| compound | symmetry | system | theory | remark | result |
|---|---|---|---|---|---|
| CuAuSb2 | P-3m1 | (10-10)-oriented surface, film thickness 14.9 Å | DFT (PBE) | - | N(E) within ~0.2 eV of EF 0.344 states/eV per atom |
| AlIn4N5 | C2/m | - | DFT (PBEsol) | - | volume 11.7 Å^3/atom |
| Zn5CdS4Te2 | Cm | - | Stillinger-Weber (force field) | - | modulus of rigidity (Hill average) 33.43 GPa; Young's modulus E in the Hill approximation 88.20 GPa |
| wurtzite InSb | P6_3mc | (11-20)-oriented surface, film thickness 9.4 Å | DFT-LDA | doubtful: it includes the strain energy of another functional's geometry | surface energy per unit area 0.45 J/m² |